trigonal S3 Se3 Sn2 Zr1 [P3m1] by r²SCAN+D3(BJ)-ATM → E_f -0.93 eV/atom